DFT results

Task: estimate the AM05 result for C4Cr2SiZr (P3m1) (remark: doubtful: the average over energy may be far from the value at the Fermi level itself, and can even change the other way).
Answer: average DOS within approximately ±0.2 eV of the Fermi level 0.513 states/eV per atom

Q: What does HISS give for Sc2Zn3Al (Cm)?
A: The average DOS within approximately ±0.2 eV of the Fermi level is 0.420 states/eV per atom.

Task: estimate the DFT-r2SCAN result for CrGa2Se4 (P-3m1) (constrained to the CrGa2S4 lattice).
Answer: average DOS within approximately ±0.2 eV of the Fermi level 0.390 states/eV per atom, spin polarisation of the electronic states near the Fermi level 70.09 % and maximum site-projected spin moment 3.539 μ_B

Q: What does DFT-PBEsol give for HfIr2Si2 (I4/mmm)?
A: The average DOS within approximately ±0.2 eV of the Fermi level is 0.312 states/eV per atom, the modulus of rigidity (Hill average) is 104.2 GPa, the VRH-averaged elastic modulus E is 272.0 GPa, the elastic stiffness c11 is 367.8 GPa, the elastic stiffness c12 is 171.5 GPa and the elastic stiffness c13 is 151.0 GPa.

Q: What does optB88-vdW give for Au5Sc (P4/mmm) (constrained to the YAu5 lattice)?
A: The average DOS within approximately ±0.2 eV of the Fermi level is 0.406 states/eV per atom.

Task: estimate the DFT (LDA) result for GeOSc3 (Pm-3m).
Answer: average DOS within approximately ±0.2 eV of the Fermi level 0.856 states/eV per atom, modulus of rigidity (Hill average) 48.06 GPa, VRH-averaged elastic modulus E 127.8 GPa, elastic stiffness c11 195.3 GPa, elastic stiffness c12 90.13 GPa and elastic stiffness c44 45.26 GPa

Task: estimate the DFT-HSE06 result for SnTe2 (P-3m1).
Answer: average DOS within approximately ±0.2 eV of the Fermi level 0.406 states/eV per atom

Task: estimate the DFT (LDA) result for ordered VW0.5Mo0.5Si2 (Pmm2).
Answer: average DOS within approximately ±0.2 eV of the Fermi level 0.666 states/eV per atom

Task: estimate the DFT-PBEsol result for BaPt3 (R-3m) (-1.5% uniaxial deformation along [11-20]).
Answer: average DOS within approximately ±0.2 eV of the Fermi level 0.552 states/eV per atom, avg. Fermi velocity v_F 5.479 10⁵ m/s, strain energy 3.985 meV per atom and uniaxial stress (tension positive) -3.587 GPa

Task: estimate the DFT-HSE06 result for LaNi2Sn (R-3m).
Answer: average DOS within approximately ±0.2 eV of the Fermi level 0.683 states/eV per atom and avg. Fermi velocity v_F 4.350 10⁵ m/s

Q: What does DFT-PBEsol give for CsCoS2 (Immm) (-1.2% uniaxial strain along [001])?
A: The average DOS within approximately ±0.2 eV of the Fermi level is 0.683 states/eV per atom, the spin polarisation of the electronic states near the Fermi level is -34.55 %, the maximum site-projected spin moment is 0.459 μ_B, the strain energy is 0.307 meV per atom and the uniaxial stress (tension positive) is -0.278 GPa.

Q: What does DFT-HSE06 give for Ag3Au (I4/mmm) ((001) plane strained biaxially by -3%, remaining dimensions unchanged)?
A: The average DOS within approximately ±0.2 eV of the Fermi level is 0.214 states/eV per atom, the avg. Fermi velocity v_F is 15.40 10⁵ m/s, the strain energy is 23.86 meV per atom and the mean in-plane stress σ_∥ (positive = tensile) is -7.896 GPa.

Q: What does WC give for Fe2Si (P-3m1) (+1% biaxial strain in the (0001) plane)?
A: The average DOS within approximately ±0.2 eV of the Fermi level is 0.566 states/eV per atom, the spin polarisation of the electronic states near the Fermi level is 55.95 % and the maximum site-projected spin moment is 2.525 μ_B.

Task: estimate the HSEsol result for Ir2Si (I4/mmm) (constrained to the Pt2Si lattice).
Answer: average DOS within approximately ±0.2 eV of the Fermi level 0.574 states/eV per atom and avg. Fermi velocity v_F 8.529 10⁵ m/s

Q: What does DFT-r2SCAN give for ScTiN2 (R-3m)?
A: The average DOS within approximately ±0.2 eV of the Fermi level is 0.322 states/eV per atom, the avg. Fermi velocity v_F is 5.815 10⁵ m/s, the directionally averaged bare plasma frequency is 5.712 eV, the unscreened plasma energy in the basal plane is 5.767 eV, the intraband plasma energy for polarisation parallel to the c axis is 5.601 eV and the product of resistivity and electron mean free path, averaged over directions is 9.736 10⁻¹⁶ Ω m².

Q: What does TPSS give for TiHfV2N4 (P3m1)?
A: The average DOS within approximately ±0.2 eV of the Fermi level is 0.572 states/eV per atom.

Q: What does TM give for Mo3Nb2Ta4 (P-3m1) (constrained to the Nb2W4Mo3 lattice)?
A: The average DOS within approximately ±0.2 eV of the Fermi level is 0.864 states/eV per atom.

Q: What does r²SCAN+SOC give for L10 NiPd?
A: The average DOS within approximately ±0.2 eV of the Fermi level is 1.264 states/eV per atom, the maximum site-projected spin moment is 0.912 μ_B and the maximum on-site orbital magnetic moment (absolute value) is 0.080 μ_B.

Task: estimate the r²SCAN+SOC result for AuPd2Zn (P4/mmm).
Answer: average DOS within approximately ±0.2 eV of the Fermi level 0.386 states/eV per atom

Q: What does DFT-r2SCAN give for In2PdPt (Fm-3m)?
A: The average DOS within approximately ±0.2 eV of the Fermi level is 0.314 states/eV per atom and the avg. Fermi velocity v_F is 11.16 10⁵ m/s.

Task: estimate the WC result for Cu5Sr (F-43m) (constrained to the SrAu5 lattice).
Answer: average DOS within approximately ±0.2 eV of the Fermi level 0.489 states/eV per atom

Q: What does OFR2 give for GeSSc2Te3 (R3m)?
A: The average DOS within approximately ±0.2 eV of the Fermi level is 0.255 states/eV per atom.

Task: estimate the DFT (LDA) result for CuGa3Y2 (Cm).
Answer: average DOS within approximately ±0.2 eV of the Fermi level 0.637 states/eV per atom

Q: What does vdW-DF-cx give for Hf2TaNbGe2 (Immm) (+4.5% shear strain between [001] and [010])?
A: The average DOS within approximately ±0.2 eV of the Fermi level is 0.472 states/eV per atom, the strain energy is 8.592 meV per atom and the tangential stress is 3.341 GPa.

Task: estimate the WC result for VMn2 (I4/mmm).
Answer: average DOS within approximately ±0.2 eV of the Fermi level 1.155 states/eV per atom and avg. Fermi velocity v_F 3.139 10⁵ m/s

Q: What does DFT-r2SCAN give for full-Heusler Ru2SiV (remark: not the ground state)?
A: The average DOS within approximately ±0.2 eV of the Fermi level is 0.550 states/eV per atom, the avg. Fermi velocity v_F is 2.123 10⁵ m/s, the spin polarisation of the electronic states near the Fermi level is 99.56 % and the maximum site-projected spin moment is 1.038 μ_B.

Task: estimate the DFT-PBEsol result for N2TiW (Pmmn).
Answer: average DOS within approximately ±0.2 eV of the Fermi level 0.192 states/eV per atom

Q: What does optB86b-vdW give for Nb8In (Fmmm)?
A: The average DOS within approximately ±0.2 eV of the Fermi level is 1.005 states/eV per atom.

Q: What does HISS give for Ir5Ru3 (P4/mmm) (remark: doubtful)?
A: The average DOS within approximately ±0.2 eV of the Fermi level is 0.570 states/eV per atom.

Task: estimate the DFT-r2SCAN result for Cu5Si (R32).
Answer: average DOS within approximately ±0.2 eV of the Fermi level 0.273 states/eV per atom, directionally averaged bare plasma frequency 6.661 eV, unscreened plasma energy in the basal plane 6.643 eV, intraband plasma energy for polarisation parallel to the c axis 6.698 eV, product of resistivity and electron mean free path, averaged over directions 9.687 10⁻¹⁶ Ω m² and ρλ figure of merit for basal-plane transport 9.293 10⁻¹⁶ Ω m²

Q: What does MS-PBEl give for MgRu2W (P4/mmm)?
A: The average DOS within approximately ±0.2 eV of the Fermi level is 0.353 states/eV per atom and the avg. Fermi velocity v_F is 4.355 10⁵ m/s.

Task: estimate the r²SCAN+SOC result for InGa2NAs2 (Imm2) (+3.38% shear strain between [100] and [001]).
Answer: average DOS within approximately ±0.2 eV of the Fermi level 0.042 states/eV per atom, strain energy 4.033 meV per atom and tangential stress 1.913 GPa